Calculated properties

Ni-Ru-Rh compound NiRu₃Rh₂ (space group P-62m)
functional: r²SCAN
computed band gap Eg: 0.00 eV

Hg₃Te₂Se (space group P3₁12)
functional: G0W0 with spin-orbit coupling
computed band gap Eg: 0.93 eV